Computed values

- Ru(0001) with no preadsorbed species, band of the Si-C stretch of CH3 bonded to Si (the lower in wavenumber of 2 such; one mode per cell) at the reacting site after the step SiMe3* → SiMe2* + Me* (earlier: SiMe3(NMe2) dissociates at its bond to NMe2), 1.0 nm² cell: r2SCAN+rVV10 (remark: such values missed their lab check in r2SCAN+rVV10; the product may have lower forms) harmonic frequency 601 1/cm, harmonic frequency with H replaced by D 565 1/cm